Computed values

HfHgSe₂ (P3m1), cell parameters taken from HfHgS₂; hybrid DFT (HSE06); computed band gap Eg: 0.41 eV
tetragonal CuO₂Sr, ε_[100] = +2.25%, uniaxial; PBEsol+DMFT; computed band gap Eg: 0.00 eV [expt.: unstrained CuO2Sr (phase not stated): optical gap = 1.8 eV (charge-transfer gap)]
HfO₈Zn₆ (Fm3̄m); DFT (PBEsol); computed band gap Eg: 1.12 eV
As₃Ga₂In₃P₂ (R3m); MN15-L (remark: doubtful: the run may have ended in a false, metastable or unconverged electronic or spin state); computed band gap Eg: 0.00 eV
Ti2ZnGa (P4/mmm); DFT (PBEsol); computed band gap Eg: 0.00 eV
YAgOS (R-3m); evGW0@r2SCAN; computed band gap Eg: 2.10 eV
Ag₂Pd₃Sn₂ (R3m), cell parameters taken from Mg₂Pd₃Sn₂; hybrid DFT (HSE06); computed band gap Eg: 0.00 eV
B₂FeInO₆ (R3̄), ε_[112̄0] = -1%, uniaxial; hybrid DFT (HSE06) (remark: not the ground state); computed band gap Eg: 3.53 eV